Relaxed structures from a DFT study of interstitial H near the interface of amorphous HfO2 on amorphous Al2O3

They can include metastable forms and reference structures, such as a clean host or a free molecule. Learned potentials proposed many of the starting structures, and made any amorphous part.

A periodic cell (Al52HHf40O158, charge +1), relaxed in r2SCAN:
251
Lattice="11 0 0 0 11 0 0 0 23.3476" pbc="T T T"
Al 3.31 7.171 0.041
O 0.76 4.521 0.158
Hf 0.05 6.559 0.276
Hf 1.199 9.515 0.349
O 2.424 0.177 0.535
Hf 4.699 2.295 0.453
O 9.674 3.082 0.515
O 3.764 5.462 0.536
O 7.111 7.258 0.624
Hf 8.176 1.841 0.81
Hf 4.514 10 0.993
Hf 8.058 8.946 1.091
O 1.746 7.62 1.179
O 10.04 8.228 1.158
O 4.425 7.837 1.341
O 8.601 10.98 1.458
O 7.479 4.975 1.594
O 0.991 1.947 1.679
O 6.315 9.836 1.808
Hf 5.362 5.826 1.862
O 4.414 1.139 2.012
O 5.066 3.756 1.955
O 10.186 5.638 2.016
Hf 0.075 3.772 2.164
O 0.859 9.892 2.345
O 7.064 1.766 2.608
O 3.418 9.935 2.666
Hf 2.344 0.732 2.761
O 1.648 4.423 3.047
Hf 2.888 7.995 3.091
Hf 10.648 8.373 3.154
O 8.437 9.044 3.171
Hf 8.435 5.267 3.342
O 3.902 6.28 3.328
Hf 7.379 10.899 3.382
O 9.545 3.482 3.539
O 6.595 6.463 3.494
Hf 5.293 2.631 3.663
O 1.155 7.209 3.708
O 3.479 1.835 4.132
O 9.418 6.971 4.176
O 7.083 3.964 4.34
O 1.257 0.864 4.445
O 8.968 0.561 4.482
O 4.513 4.226 4.607
Hf 2.613 5.144 4.611
Hf 7.46 7.933 4.736
O 6.35 9.748 4.729
O 3.207 8.503 4.981
O 10.764 9.17 4.99
O 6.454 1.545 5.136
Hf 8.39 2.51 5.052
Hf 10.764 0.118 5.489
O 1.893 3.509 5.565
Hf 5.722 5.548 5.636
O 7.753 6.038 5.736
O 5.755 7.576 5.868
O 1.341 6.052 6.046
Hf 4.639 9.277 6.027
O 4.174 0.257 6.069
Hf 2.628 1.629 6.095
O 10.062 5.088 6.116
Hf 10.543 7.182 6.073
O 10.285 2.09 6.183
O 8.574 8.606 6.223
O 3.821 5.828 6.491
O 1.42 0.025 6.83
O 8.099 3.18 6.906
O 4.333 2.811 6.975
Hf 0.636 4.136 7.015
Hf 5.648 1.237 7.171
O 0.925 8.207 7.314
O 9.903 10.626 7.413
O 7.726 0.826 7.485
O 6.285 5.015 7.52
Hf 8.428 5.116 7.478
Hf 7.922 9.837 7.577
Hf 2.565 6.949 7.654
O 5.878 10.118 7.685
O 1.601 2.437 7.831
O 9.601 6.927 7.846
O 3.701 8.694 7.849
Hf 9.418 1.802 8.077
O 10.066 3.811 8.416
O 1.48 5.354 8.413
Hf 0.653 9.935 8.353
Hf 4.858 4.046 8.583
O 3.862 0.791 8.651
O 5.989 2.374 8.897
O 4.099 5.911 9.283
O 10.996 0.827 9.363
O 8.396 9.246 9.367
Hf 4.283 9.937 9.417
O 8.379 5.487 9.535
Hf 2.213 1.662 9.599
O 3.174 3.525 9.678
O 2.126 10.339 9.75
Hf 9.441 7.333 9.85
O 10.996 8.687 9.914
O 8.843 2.187 9.985
O 2.234 7.321 9.954
O 5.791 8.457 10.014
Hf 2.174 5.236 10.295
O 5.862 10.958 10.408
Hf 9.574 4.054 10.508
O 0.768 3.795 10.557
Hf 5.606 1.915 10.844
O 5.61 4.008 10.764
Hf 4.525 7.14 10.852
O 10.534 6.056 11.008
Hf 7.248 9.609 11.05
O 3.724 1.511 11.228
Hf 10.197 0.833 11.272
Hf 1.53 8.887 11.338
O 3.647 8.964 11.251
O 8.381 7.871 11.478
O 1.285 1.452 11.581
O 8.256 0.268 11.761
O 8.241 4.452 12.044
Al 6.503 4.76 12.038
O 3.212 5.954 12.027
O 6.128 6.506 12.033
O 10.147 2.682 12.108
O 10.991 10.116 12.1
Al 0.855 3.168 12.216
Al 2.752 1.221 12.707
O 6.488 2.1 12.668
Al 10.744 6.275 12.766
O 1.119 7.447 12.849
Al 7.504 7.328 12.944
O 6.842 9.09 12.995
O 0.614 4.76 13.106
O 2.144 10.478 13.217
Al 8.137 1.346 13.299
O 2.237 2.913 13.355
O 4.268 0.671 13.628
O 9.066 6.348 13.567
Al 2.718 6.622 13.634
O 9.817 0.716 13.697
O 6.557 4.585 13.839
Al 8.352 4.538 13.948
Al 0.348 10.673 13.854
O 3.523 8.21 14.038
Al 5.642 1.585 14.164
Al 3.603 10.051 14.24
O 8.631 2.813 14.292
O 7.031 0.51 14.519
O 4.365 5.9 14.516
Al 6.867 9.754 14.64
Al 1.502 4.062 14.654
O 6.785 7.274 14.716
O 0.868 1.204 14.879
Al 10.213 2.102 14.908
Al 4.988 7.561 14.881
Al 5.378 4.621 15.125
O 1.913 5.815 15.075
O 5.206 9.51 15.248
O 10.865 9.63 15.202
O 5.218 2.812 15.393
O 10.829 3.787 15.356
O 8.246 9.173 15.593
O 8.406 5.199 15.776
Al 8.262 7.277 15.825
O 3.113 10.851 15.769
Al 2.184 1.362 16.028
O 2.386 3.213 16.003
O 10.029 7.056 16.163
O 9.668 1.205 16.332
Al 9.345 10.406 16.343
Al 10.186 5.128 16.423
Al 0.092 8.439 16.471
O 4.511 7.397 16.66
Al 2.075 6.123 16.819
H 3.746 7.974 16.802
O 5.839 4.911 16.882
Al 4.351 10.418 17.017
O 1.711 7.877 17.125
Al 5.513 2.452 17.167
Al 7.631 4.678 17.341
O 5.341 0.779 17.412
O 7.25 2.863 17.376
O 0.603 5.476 17.41
O 7.457 7.138 17.461
Al 8.528 1.664 17.562
O 10.374 9.662 17.619
O 8.035 10.975 17.602
O 2.494 1.531 17.742
Al 2.538 3.368 17.8
O 9.507 4.331 17.916
O 3.17 5.228 17.863
Al 5.823 7.704 17.894
O 5.519 9.392 17.982
O 2.954 10.047 18.178
O 4.377 3.209 18.399
Al 4.882 5.026 18.451
Al 2.103 8.646 18.712
Al 6.854 10.314 18.681
O 1.157 3.548 18.957
O 9.149 2.026 19.145
Al 0.116 5.048 19.098
O 7.604 5.134 19.096
O 5.349 6.628 19.159
Al 10.683 10.366 19.229
Al 2.68 0.498 19.255
Al 8.049 6.937 19.3
O 7.567 8.833 19.45
O 9.765 6.844 19.519
O 0.853 0.621 19.551
Al 8.789 3.813 19.582
O 0.669 8.974 19.674
O 3.07 7.917 19.947
O 1.134 6.254 19.974
O 6.706 0.43 20.102
Al 0.995 2.298 20.203
O 2.751 1.997 20.27
O 5.326 4.474 20.256
Al 3.967 3.229 20.399
O 9.432 10.735 20.386
Al 8.27 1.269 20.539
O 10.233 4.225 20.548
Al 0.02 7.55 20.492
O 3.778 10.644 20.522
O 7.804 3.022 20.835
Al 2.7 6.314 20.807
Al 5.744 6.106 20.994
O 7.293 6.996 21.012
O 2.97 4.536 21.136
Al 7.246 8.739 21.199
Al 3.984 8.891 21.155
Al 5.275 0.321 21.259
O 5.066 2.256 21.407
O 5.663 9.387 21.53
Al 6.381 3.492 21.651
O 4.335 6.973 21.719
O 0.486 2.429 21.91
Al 9.549 10.622 22.144
O 0.069 8.102 22.183
O 8.504 1.023 22.303
Al 10.38 3.883 22.368
O 6.413 5.103 22.399
O 1.944 6.365 22.442
O 8.38 9.314 22.433
O 9.452 5.551 22.725
O 3.123 8.976 22.783
Al 2.51 4.574 22.919
O 0.092 10.964 22.874
O 5.162 0.401 23.032
O 2.834 2.809 23.236
Al 1.353 1.565 23.288
O 6.626 2.723 23.294
Al 7.785 5.735 23.343

A periodic cell (Al52HHf40O158, charge +1), relaxed in r2SCAN:
251
Lattice="11 0 0 0 11 0 0 0 23.3476" pbc="T T T"
O 6.623 2.767 0.037
Al 3.324 7.184 0.023
O 0.771 4.534 0.13
Al 7.881 5.735 0.115
Hf 0.085 6.576 0.25
Hf 1.199 9.526 0.359
O 2.423 0.193 0.543
Hf 4.682 2.301 0.463
O 9.682 3.098 0.487
O 3.783 5.462 0.499
O 7.215 7.279 0.663
Hf 8.191 1.857 0.846
Hf 4.536 9.997 0.992
O 10.113 8.287 1.139
Hf 8.114 8.981 1.095
O 1.778 7.618 1.156
O 4.453 7.835 1.323
O 8.643 0.008 1.497
O 0.993 1.964 1.677
O 7.497 4.959 1.664
O 6.348 9.85 1.789
Hf 5.36 5.809 1.867
O 4.415 1.153 2.029
O 5.046 3.763 1.973
O 10.193 5.677 2
Hf 0.069 3.795 2.143
O 0.906 9.872 2.368
O 7.074 1.771 2.639
O 3.451 9.939 2.664
Hf 2.342 0.727 2.761
O 1.641 4.423 3.035
Hf 2.905 8 3.073
Hf 10.671 8.335 3.157
O 8.451 9.035 3.173
O 3.9 6.272 3.307
Hf 8.431 5.259 3.418
Hf 7.377 10.896 3.39
O 9.544 3.478 3.53
O 6.574 6.459 3.511
Hf 5.282 2.625 3.676
O 1.187 7.178 3.685
O 3.471 1.827 4.142
O 9.43 6.968 4.187
O 1.249 0.858 4.443
O 7.072 3.95 4.365
O 8.963 0.54 4.495
O 4.496 4.226 4.608
Hf 2.593 5.158 4.603
Hf 7.452 7.934 4.732
O 6.34 9.736 4.72
O 3.208 8.496 4.965
O 10.78 9.148 4.983
O 6.445 1.524 5.14
Hf 8.385 2.487 5.051
Hf 10.764 0.097 5.486
O 1.891 3.509 5.558
Hf 5.704 5.551 5.626
O 7.751 6.022 5.712
O 5.768 7.579 5.893
O 1.308 6.045 6.037
Hf 4.626 9.264 6.03
O 4.161 0.243 6.072
Hf 2.619 1.622 6.095
O 10.035 5.067 6.106
Hf 10.513 7.173 6.089
O 10.276 2.077 6.177
O 8.575 8.593 6.22
O 3.8 5.855 6.457
O 1.409 0.008 6.829
O 8.082 3.153 6.904
O 4.326 2.797 6.976
Hf 0.616 4.114 6.997
Hf 5.638 1.219 7.171
O 0.9 8.193 7.316
O 9.889 10.609 7.407
O 7.715 0.801 7.484
O 6.267 5.002 7.503
Hf 8.406 5.089 7.474
Hf 2.54 6.938 7.65
Hf 7.908 9.815 7.581
O 5.865 10.102 7.686
O 1.582 2.419 7.821
O 3.679 8.683 7.841
O 9.569 6.904 7.851
Hf 9.406 1.777 8.072
O 10.046 3.792 8.407
O 1.469 5.324 8.392
Hf 0.634 9.922 8.353
Hf 4.857 4.023 8.589
O 3.848 0.777 8.655
O 5.985 2.348 8.898
O 4.09 5.889 9.27
O 10.979 0.806 9.359
O 8.376 9.23 9.373
Hf 4.263 9.917 9.414
O 8.351 5.458 9.527
Hf 2.19 1.648 9.597
O 3.166 3.502 9.661
O 2.106 10.325 9.743
O 2.211 7.294 9.928
Hf 9.408 7.309 9.854
O 10.969 8.666 9.907
O 8.825 2.155 9.976
O 5.775 8.433 10.007
Hf 2.156 5.208 10.274
O 5.841 10.929 10.413
O 0.764 3.749 10.533
Hf 9.557 4.023 10.493
Hf 5.579 1.883 10.841
O 5.588 3.976 10.759
Hf 4.513 7.116 10.843
O 10.517 6.019 10.979
Hf 7.225 9.58 11.061
O 3.696 1.49 11.228
O 3.621 8.936 11.232
Hf 10.173 0.804 11.27
Hf 1.502 8.868 11.325
O 8.346 7.839 11.483
O 1.261 1.41 11.577
O 8.235 0.239 11.769
O 8.215 4.407 12.022
Al 6.481 4.726 12.031
O 3.195 5.917 11.993
O 6.107 6.468 12.03
O 10.132 2.658 12.092
O 10.959 10.086 12.101
Al 0.841 3.135 12.199
Al 2.722 1.177 12.703
O 6.461 2.055 12.667
Al 10.722 6.246 12.737
O 1.097 7.421 12.802
Al 7.461 7.297 12.962
O 6.804 9.055 13.003
O 0.592 4.729 13.075
O 2.106 10.429 13.223
Al 8.115 1.308 13.311
O 2.217 2.882 13.338
O 9.049 6.308 13.528
O 4.243 0.595 13.604
Al 2.702 6.599 13.58
O 9.806 0.702 13.695
O 6.547 4.524 13.831
Al 8.352 4.508 13.912
Al 0.316 10.641 13.862
O 3.53 8.162 13.994
Al 5.608 1.516 14.141
Al 3.567 9.99 14.243
O 8.625 2.785 14.286
O 6.998 0.454 14.518
O 4.314 5.8 14.508
Al 1.485 4.065 14.631
O 6.714 7.241 14.748
Al 6.805 9.691 14.656
O 0.865 1.17 14.887
Al 10.215 2.086 14.908
O 1.851 5.85 15.004
Al 4.87 7.472 15.011
Al 5.358 4.541 15.103
O 10.782 9.623 15.216
O 5.163 9.468 15.321
O 5.149 2.71 15.399
O 10.82 3.786 15.352
O 8.193 9.137 15.603
O 8.428 5.182 15.724
O 3.107 10.814 15.77
O 2.373 3.184 15.949
Al 8.155 7.28 15.889
Al 2.213 1.339 16.004
O 9.927 7.073 16.222
O 9.679 1.18 16.333
Al 9.289 10.392 16.325
Al 10.222 5.185 16.395
Al 10.989 8.461 16.515
Al 2.13 6.323 16.695
O 4.243 7.31 16.671
O 5.874 4.87 16.827
Al 4.327 10.225 17.002
O 1.573 7.96 17.137
Al 5.481 2.29 17.152
O 7.229 2.729 17.151
Al 7.694 4.487 17.171
H 4.011 5.312 17.233
O 0.675 5.532 17.341
O 5.352 0.609 17.526
Al 8.496 1.597 17.52
O 7.333 7.183 17.541
O 7.956 10.951 17.531
O 3.135 5.165 17.626
O 2.668 1.577 17.704
Al 2.568 3.379 17.727
O 10.29 9.689 17.651
Al 5.522 7.521 17.845
O 9.53 4.411 17.909
O 5.46 9.239 18.073
O 2.928 10.077 18.184
O 4.564 3.254 18.465
Al 6.693 10.41 18.61
Al 5.621 4.764 18.725
Al 2.098 8.667 18.688
O 1.218 3.569 18.9
O 7.389 4.753 18.912
Al 0.168 5.05 19.012
O 9.027 2.064 19.099
Al 2.737 0.528 19.226
O 5.251 6.435 19.184
Al 8.075 7.381 19.194
Al 10.703 10.425 19.226
O 0.891 0.692 19.458
O 9.713 6.956 19.484
O 7.666 9.107 19.497
Al 8.798 3.814 19.57
O 0.678 9.028 19.681
O 1.135 6.29 19.917
O 3.083 7.95 19.932
O 6.675 0.518 20.092
O 2.8 2.029 20.249
Al 1.051 2.336 20.177
Al 4.022 3.243 20.444
O 9.507 10.881 20.416
O 10.273 4.263 20.479
O 5.444 4.431 20.501
Al 0.017 7.583 20.459
O 3.798 10.682 20.523
Al 8.253 1.304 20.564
Al 2.719 6.343 20.762
O 7.242 7.094 20.816
O 7.933 3.089 20.977
O 2.995 4.568 21.085
Al 5.764 6.151 21.085
Al 3.983 8.936 21.149
Al 7.248 8.83 21.197
Al 5.285 0.366 21.284
O 5.102 2.267 21.479
O 5.663 9.429 21.558
O 4.348 7.019 21.73
Al 6.462 3.531 21.77
O 0.494 2.447 21.872
O 0.085 8.103 22.16
Al 9.555 10.673 22.158
O 8.425 1.003 22.346
Al 10.377 3.901 22.326
O 1.963 6.375 22.403
O 8.419 9.329 22.422
O 6.523 5.197 22.479
O 9.483 5.565 22.703
O 3.124 8.999 22.78
O 0.095 0 22.899
Al 2.518 4.591 22.882
O 5.169 0.416 23.059
O 2.829 2.824 23.204
Al 1.344 1.579 23.284

A periodic cell (Al52HHf40O158, net moment 1 μB), relaxed in r2SCAN:
251
Lattice="11 0 0 0 11 0 0 0 23.3476" pbc="T T T"
Al 7.771 5.703 0.014
Al 3.306 7.143 0.02
O 0.751 4.509 0.15
Hf 0.036 6.551 0.223
Hf 4.698 2.267 0.447
Hf 1.299 9.437 0.431
O 9.685 3.064 0.535
O 3.756 5.443 0.529
O 7.147 7.26 0.594
O 2.483 0.163 0.659
Hf 8.19 1.828 0.845
Hf 8.05 8.944 1.103
Hf 4.402 9.981 1.06
O 1.722 7.477 1.181
O 10.09 8.263 1.159
O 4.402 7.835 1.337
O 8.612 10.979 1.509
O 7.462 4.977 1.619
O 0.983 1.928 1.713
O 6.309 9.829 1.799
O 5.064 3.768 1.944
Hf 5.292 5.827 1.908
O 10.168 5.653 2.031
O 4.459 1.211 2.07
Hf 0.054 3.762 2.144
O 1.045 9.709 2.487
O 7.107 1.789 2.677
Hf 2.407 0.739 2.823
O 1.65 4.407 3.005
Hf 2.814 8.13 3.014
O 3.616 10.049 2.955
Hf 10.653 8.253 3.154
O 8.422 9.012 3.179
Hf 8.418 5.268 3.349
O 3.839 6.352 3.305
Hf 7.338 10.874 3.359
O 9.524 3.48 3.537
O 6.572 6.47 3.519
Hf 5.279 2.678 3.669
O 1.159 7.105 3.748
O 3.457 1.909 4.158
O 9.403 6.959 4.213
O 1.235 0.87 4.449
O 7.053 3.976 4.357
O 8.923 0.519 4.508
Hf 2.536 5.241 4.517
O 4.479 4.323 4.552
O 6.332 9.748 4.75
Hf 7.449 7.941 4.756
Hf 8.362 2.485 5.024
O 3.158 8.417 5.03
O 10.765 9.133 4.984
O 6.403 1.577 5.18
Hf 10.738 0.095 5.472
O 1.85 3.577 5.54
Hf 5.727 5.566 5.621
O 7.749 6.043 5.738
O 5.712 7.572 5.881
Hf 4.581 9.297 5.98
O 4.104 0.27 6.094
Hf 2.573 1.679 6.066
O 10.104 5.137 6.125
O 1.405 6.107 6.103
Hf 10.589 7.218 6.086
O 10.262 2.063 6.155
O 8.547 8.632 6.242
O 3.883 5.647 6.735
O 1.388 0.056 6.833
O 4.254 2.814 6.868
O 8.139 3.208 6.873
Hf 0.668 4.2 7.031
Hf 5.595 1.272 7.181
O 0.931 8.242 7.358
O 9.877 10.654 7.416
O 7.685 0.88 7.533
O 6.33 5.014 7.514
Hf 8.443 5.133 7.472
Hf 7.882 9.888 7.567
Hf 2.591 6.99 7.705
O 5.841 10.156 7.687
O 1.6 2.484 7.837
O 9.605 6.958 7.839
O 3.705 8.73 7.869
Hf 9.409 1.836 8.049
Hf 4.691 4.192 8.344
O 10.077 3.84 8.416
Hf 0.641 9.987 8.355
O 1.482 5.399 8.461
O 3.867 0.856 8.701
O 5.883 2.547 8.825
O 4.082 5.987 9.329
O 10.994 0.871 9.366
O 8.362 9.294 9.354
Hf 4.291 9.987 9.429
O 8.388 5.517 9.541
Hf 2.188 1.716 9.622
O 3.208 3.566 9.684
Hf 9.461 7.373 9.823
O 2.121 10.381 9.76
O 10.983 8.735 9.917
O 8.839 2.227 9.978
O 2.201 7.359 9.986
O 5.791 8.511 10.051
Hf 2.183 5.268 10.332
O 5.865 0.05 10.416
Hf 9.567 4.081 10.498
O 0.792 3.796 10.561
Hf 5.5 2.067 10.762
O 5.554 4.09 10.9
Hf 4.548 7.177 10.902
O 10.537 6.076 10.994
Hf 7.241 9.687 11.041
Hf 10.184 0.871 11.273
O 3.666 1.547 11.257
Hf 1.521 8.934 11.338
O 3.647 8.997 11.267
O 8.438 7.962 11.446
O 1.244 1.468 11.608
O 8.249 0.315 11.765
O 3.219 5.995 12.049
O 10.128 2.729 12.112
O 8.245 4.48 12.092
Al 6.518 4.808 12.1
O 6.191 6.563 12.07
O 10.949 10.136 12.099
Al 0.837 3.196 12.234
O 6.438 2.137 12.643
Al 2.708 1.228 12.727
Al 10.743 6.307 12.747
O 1.097 7.48 12.845
Al 7.601 7.406 12.874
O 6.899 9.095 13.027
O 0.621 4.803 13.105
O 2.095 10.473 13.206
Al 8.105 1.393 13.281
O 2.212 2.928 13.37
O 4.218 0.647 13.646
O 9.072 6.402 13.558
Al 2.661 6.644 13.628
O 9.798 0.754 13.687
Al 0.3 10.676 13.86
Al 8.413 4.551 13.975
O 6.592 4.722 13.952
O 3.454 8.216 14.043
Al 5.597 1.58 14.12
Al 3.536 10.035 14.243
O 8.608 2.827 14.311
O 7.003 0.537 14.495
O 4.372 5.901 14.532
H 6.626 6.178 14.476
Al 6.835 9.805 14.646
Al 1.513 4.079 14.685
O 6.754 7.15 14.735
O 0.854 1.186 14.9
Al 10.201 2.099 14.925
O 1.939 5.827 15.085
Al 4.783 7.585 15.069
Al 5.297 4.576 15.178
O 10.787 9.627 15.205
O 10.82 3.796 15.334
O 5.203 9.45 15.257
O 5.192 2.799 15.358
O 8.179 9.133 15.589
O 8.441 5.224 15.794
O 3.06 10.771 15.783
Al 8.267 7.286 15.931
Al 2.189 1.319 16.047
O 2.4 3.184 15.995
O 10.02 7.07 16.219
O 9.625 1.181 16.322
Al 9.313 10.38 16.348
Al 10.254 5.153 16.447
Al 0.081 8.457 16.504
O 4.305 7.384 16.738
Al 2.251 6.223 16.834
O 5.859 4.874 16.879
Al 4.338 10.284 17.021
Al 5.5 2.377 17.138
O 1.634 7.899 17.146
O 5.287 0.713 17.251
O 7.243 2.813 17.332
Al 7.654 4.611 17.323
O 0.721 5.463 17.367
O 7.373 7.168 17.486
Al 8.498 1.611 17.574
O 10.35 9.68 17.634
O 8.002 10.928 17.597
O 2.496 1.524 17.75
Al 2.547 3.361 17.796
O 9.568 4.313 17.907
O 3.212 5.156 17.889
Al 5.634 7.627 17.851
O 5.554 9.347 18.052
O 2.962 10.049 18.204
O 4.422 3.143 18.4
Al 4.924 4.957 18.471
Al 2.139 8.624 18.689
Al 6.923 10.207 18.751
O 1.173 3.517 18.957
O 9.126 2.01 19.138
Al 0.16 5.026 19.052
O 7.626 5.089 19.058
O 5.358 6.559 19.184
Al 2.704 0.485 19.265
Al 8.035 6.928 19.28
Al 10.717 10.351 19.251
O 9.769 6.791 19.456
O 7.725 8.823 19.525
O 0.878 0.61 19.563
Al 8.826 3.8 19.59
O 0.693 8.947 19.661
O 1.159 6.233 19.937
O 3.106 7.886 19.92
O 6.747 0.407 20.114
Al 1.02 2.285 20.223
O 2.773 1.977 20.287
O 5.373 4.412 20.267
Al 4.001 3.188 20.41
Al 0.018 7.509 20.435
O 9.5 10.757 20.432
O 10.275 4.208 20.539
O 3.807 10.627 20.526
Al 8.308 1.246 20.576
Al 2.72 6.29 20.781
O 7.869 3.015 20.885
Al 5.751 6.065 21.002
O 7.302 6.949 21.002
O 3.003 4.509 21.127
Al 4.012 8.864 21.133
Al 7.301 8.69 21.244
Al 5.304 0.272 21.282
O 5.102 2.214 21.418
O 5.704 9.353 21.486
Al 6.412 3.457 21.665
O 4.35 6.942 21.717
O 0.488 2.401 21.926
O 0.005 8.021 22.13
Al 9.632 10.611 22.192
O 8.555 1.002 22.347
Al 10.377 3.855 22.362
O 6.41 5.067 22.413
O 1.948 6.336 22.404
O 8.42 9.322 22.46
O 9.425 5.487 22.73
O 3.105 8.931 22.718
Al 2.506 4.551 22.907
O 0.182 10.954 22.945
O 5.114 0.353 23.054
O 2.828 2.782 23.241
Al 1.34 1.511 23.329
O 6.637 2.685 23.316
